Computed values

## clean (100) surface of silicon with p(2×2) ordering of buckled dimers, surface Si atom (bonded to 3 Si, and to Si of the adsorbate; 0.3 Å below the adsorbate-free surface's top heavy atom) beside reacted SiH3(NEt2) (split into SiH3 (on Si) and C4H10N (on Si)), coverage 0.85 per nm²
r2SCAN on r2SCAN+rVV10 geometries results
remark: other products may be lower
Bader charge of Si (ground state): -0.06 e
Bader charge of Si (with the core hole, counting its charge): -1.49 e